First-principles data

Formula & Space group & Case & Theory & Remark & Result \\
\hline
D022 NbAl3 & I4/mmm & Rh substituting for Nb, 1 in 9 & HSE12s & - & average DOS within approximately ±0.4 eV of the Fermi level 0.132 states/eV per atom \\
tetragonal intermetallic TaCo4 & I4/m & - & r2SCAN meta-GGA & - & average DOS within approximately ±0.4 eV of the Fermi level 0.862 states/eV per atom; spin polarisation near the Fermi level -50.17 %; highest spin magnetic moment among all atomic sites 1.507 Bohr magnetons \\
Pd3Ag2Al & C2/m & - & r²SCAN+D3(BJ)+SOC & - & average DOS within approximately ±0.4 eV of the Fermi level 0.254 states/eV per atom \\
Ta2NbMoS8 & Pmm2 & neutral S vacancy (next to 1 Nb and 2 Ta), 24-atom cell & optB88-vdW & - & average DOS within approximately ±0.4 eV of the Fermi level 0.429 states/eV per atom \\
triclinic AuAs2OF11 & P1 & dopants close together & DFT-LDA & - & average DOS within approximately ±0.4 eV of the Fermi level 0.089 states/eV per atom \\
FeGa5 & I4/mcm & Co substituting for Fe, 1 in 8 & DFT (PBEsol) & - & average DOS within approximately ±0.4 eV of the Fermi level 0.598 states/eV per atom; spin polarisation near the Fermi level -16.50 %; highest spin magnetic moment among all atomic sites 0.610 Bohr magnetons \\
monoclinic ScIn2Hf4N7 (scandium indium hafnium nitride) & C2/m & Pb substituting for In, 1 out of 4 & HSE12 & - & average DOS within approximately ±0.4 eV of the Fermi level 0.115 states/eV per atom \\
hP12-WB2 & - & Ag substituting for W, 1 out of 16 & DFT (PBEsol) & - & average DOS within approximately ±0.4 eV of the Fermi level 0.258 states/eV per atom \\
trigonal PtPbAsO6 & P312 & neutral O vacancy defect, supercell of 27 atoms & r2SCAN meta-GGA & - & average DOS within approximately ±0.4 eV of the Fermi level 0.235 states/eV per atom \\
L10 AuCu & - & - & r²SCAN+SOC & - & average DOS within approximately ±0.4 eV of the Fermi level 0.287 states/eV per atom \\
HfSnS2Te2 & P-3m1 & - & optB88-vdW & - & average DOS within approximately ±0.4 eV of the Fermi level 0.251 states/eV per atom \\
monoclinic intermetallic Hf2Zr2Co2In5 & P2/m & - & r²SCAN+rVV10 & - & average DOS within approximately ±0.4 eV of the Fermi level 0.483 states/eV per atom \\
monoclinic Cu2ZnSnSe3Te & Cm & As substituting for Te, 1 out of 4 & r²SCAN+rVV10 & - & average DOS within approximately ±0.4 eV of the Fermi level 0.267 states/eV per atom \\
monoclinic intermetallic Mg6Sn5Bi & C2/m & - & optB86b-vdW & - & average DOS within approximately ±0.4 eV of the Fermi level 0.419 states/eV per atom \\
Ti2ZnN MAX phase & - & P substituting for N, 1 out of 8 & DFT (PBEsol) & - & average DOS within approximately ±0.4 eV of the Fermi level 0.572 states/eV per atom \\
trigonal ordered Sn0.5Ge0.4375Si0.0625 & P3m1 & - & DFT (PBEsol) & doubtful & average DOS within approximately ±0.4 eV of the Fermi level 0.167 states/eV per atom \\
monoclinic intermetallic NiCu8Al3 & C2 & Li substituting for Cu (site 5 of 5), 1 out of 32 & DFT (PBEsol) & - & average DOS within approximately ±0.4 eV of the Fermi level 0.352 states/eV per atom \\
tetragonal LaIrSiN & P4/nmm & Ga substituting for Si, 1 out of 8 & HSE06 hybrid DFT & - & average DOS within approximately ±0.4 eV of the Fermi level 0.256 states/eV per atom \\
orthorhombic intermetallic LaYPt2 & Amm2 & Zr substituting for La, 1 out of 6 & DFT (PBEsol) & - & average DOS within approximately ±0.4 eV of the Fermi level 0.666 states/eV per atom \\
VCuGa2 & P4/mmm & neutral C interstitial, 32-atom cell & DFT (PBEsol) & - & average DOS within approximately ±0.4 eV of the Fermi level 0.512 states/eV per atom \\
trigonal NbPtS4 (niobium platinum sulfide) & P-3m1 & Br substituting for S (next to 3 Nb), 1 out of 16 & HSE06+D3(BJ) & - & average DOS within approximately ±0.4 eV of the Fermi level 0.253 states/eV per atom \\
CeNiAl4 & Cmcm & - & HSEsol+SOC & doubtful: the average over energy may be far from the value at the Fermi level itself, and can even change the other way & average DOS within approximately ±0.4 eV of the Fermi level 0.504 states/eV per atom \\
rhombohedral CrTa2NbC4 (chromium tantalum niobium carbide) & R3m & Mn substituting for Nb, 1 out of 4 & r2SCAN meta-GGA & - & average DOS within approximately ±0.4 eV of the Fermi level 0.338 states/eV per atom; spin polarisation near the Fermi level 18.07 %; total magnetic moment per cell 12.94 Bohr magnetons; highest spin magnetic moment among all atomic sites 3.304 Bohr magnetons \\
cubic intermetallic Cu7In & Fm-3m & neutral In vacancy defect, supercell of 32 atoms & HSE06 hybrid DFT & - & average DOS within approximately ±0.4 eV of the Fermi level 0.217 states/eV per atom \\